Simulation summary

the gas-phase dissociative ionization e⁻ + SnMe3(NMe2) → SnMe3 + NMe2⁺ (rearranged) + 2 e⁻ | PBE0-D3(BJ)//ωB97X-D3(BJ) (remark: not checked against measurements) | thermodynamic threshold energy at 0 K: 8.45 eV
gaseous GaMe(NHMe), name: methyl(methylamido)gallium | G0W0@ωB97X-D3(BJ)//ωB97X-D3(BJ) (remark: not checked against measurements) | binding energy of occupied level 7 counted down from the HOMO, degenerate levels counted once: 14.0 eV | binding energy of occupied level 8 counted down from the HOMO, degenerate levels counted once: 14.5 eV | binding energy of occupied level 9 counted down from the HOMO, degenerate levels counted once: 14.7 eV | binding energy of occupied level 10 counted down from the HOMO, degenerate levels counted once: 16.1 eV | binding energy of occupied level 11 counted down from the HOMO, degenerate levels counted once: 21.4 eV | binding energy of occupied level 12 counted down from the HOMO, degenerate levels counted once: 22.0 eV
m-zirconium dioxide, Os substitutional on Zr (Os_Zr), charge +3, spin 1/2, about C1 symmetry, nucleus: O with 1 Os at 1.82 Å and 2 Zr at 2.30 to 2.32 Å, 1.82 Å from the atom with the most spin | PBEsol on HSE06 geometries | isotropic ¹⁷O HFCC: -0.25 MHz | ¹⁷O dipolar hyperfine coupling T (A∥ = a_iso + 2T): -12.1 MHz | quadrupolar coupling constant χ of oxygen-17: 5.53 MHz | spin density integrated over the atom's Voronoi cell: 0.064 electrons
Ti(NMe2)4 adsorbed on Ge(100)-(2×1), with one OH and one H on each dimer, and every OH on the same side of the row, molecular adsorption, coverage 0.78 nm⁻² | r²SCAN+rVV10 (remark: at best metastable, as a reacted form is lower in r2SCAN+rVV10) | shortest Ti(adsorbate)-O(surface) bond length: 2.07 Å | shortest N(adsorbate)-Ge(surface) bond length: 2.02 Å | largest change in Ti-N bond length on adsorption: 0.275 Å | largest change in C-N bond length on adsorption: 0.033 Å | largest change in C-H bond length on adsorption: -0.011 Å
antiferrodistortive STO, Na substitutional on Sr (Na_Sr), charge -1, atom: O with 2 Ti at 1.92 to 1.95 Å, 1 Na at 2.71 Å and 3 Sr at 2.73 to 2.84 Å, 2.7 Å from the defect | DFT (r2SCAN) | ground-state Bader charge of O: -1.29 e | Bader charge difference Δq of O (defective minus pristine crystal): 0.02 e
wurtzite gallium nitride (P63mc), Li-Be pair (Li_Ga–Be_i), ground-state structure at each charge state q | hybrid DFT (HSE06) (remark: not checked against measurements) | relaxation volume ΔV_rel of the +1 charge state, Fermi energy at the valence band edge: 2.4 Å³ | relaxation volume of the defect with charge +1, electron chemical potential at the CBM: 8.5 Å³ | dΔE_f/dε for (001) in-plane biaxial strain (positive in tension), q = +1, εF = 0 at the VBM: -71 meV/% | minimum ∂E_form/∂ε over orientations, uniaxial tension along [100] with lateral relaxation, charge state +1, Fermi level at Ev: -43 meV/% | formation energy change per unit tensile strain under [100] uniaxial stress, highest value over orientations, q = +1, EF at the valence band maximum: 14 meV/%
monoclinic hafnia (P21/c), Si-Zr pair (Si_Hf–Zr_Hf), charge -1, spin 1/2, about C1 symmetry, nucleus: Zr with 7 O at 2.09 to 2.22 Å, part of the defect, 3.33 Å from the atom with the most spin | hybrid DFT (HSE06) | quadrupole interaction constant eQV_zz/h for zirconium-91: 34.2 MHz | electric field gradient asymmetry parameter: 0.87 | spin density integrated over the atom's Voronoi cell: 0.007 electrons | d-projected spin magnetization within the atom's PAW sphere: 0.005 electrons
oxygen vacancy near the interface of (1-100)-oriented GaN with SiO2, d = 2.3 Å from interface 1 into a-SiO2, local coordination 2 × Si | hybrid DFT (HSE06) (remark: one site in one model) | net spin moment of the cell at charge +2: 0.00 μ_B | minimum Si–Si distance across the vacancy (q = +2): 4.35 Å